First-principles data

crystal & case & functional & remark & result \\
\hline
CH₃N(CH)CH₃ adsorbed on the Rh(111) surface & - & r2SCAN+rVV10//rev-vdW-DF2 & the same calculation in rev-vdW-DF2 missed its lab check; the slab's lower magnetic state isn't used & reaction energy to form it from the gases CH₄, NH₃ and H₂ 2.14 eV \\
the reaction cyclo[CH(O)CHCH2CH2CHCH]* → chd* + O* on Ir(111) & chd: 1,3-cyclohexadiene & harmonic transition-state theory on rev-vdW-DF2 & this method missed its lab check on barriers & log₁₀ of the forward rate constant kf (s⁻¹) at 200 °C 2.6; log₁₀ of the forward rate constant kf (s⁻¹) at 300 °C 4.5; log₁₀ of the forward rate constant kf (s⁻¹) at 400 °C 5.9; log₁₀(k_−1/s⁻¹), reverse step, per site with θ = 1 for each reacting adsorbate, T = 300 °C -0.9 \\
OH adsorbed on bare wurtzite-phase ZnO(101̄0) & molecular adsorption, coverage 0.75 nm⁻² & r2SCAN+rVV10 & a self-trapped state could be lower; the gap nearly closes, so it's sensitive to the cell and method & Q_Bader(adsorbate), net -0.65 e; vacuum level shift upon adsorption 0.02 eV; absolute Hirshfeld spin moment of the adsorbate 0.00 Bohr magnetons \\
zircon-type ZrSiO₄ & vacant oxygen site, charge -1, spin 1/2, about Cs symmetry, nucleus: Zr with 7 O at 2.21 to 2.37 Å, with the most spin & r2SCAN on HSE06 geometries & hardly checked against measurements for such a metal; the orbital term is left out, and may be large; the isotropic part lacks core polarization; in a test radical the isotropic part was over 25% off the all-electron value & axial hyperfine parameter b of ⁹¹Zr (defined by A∥ = a + 2b) 18.8 MHz \\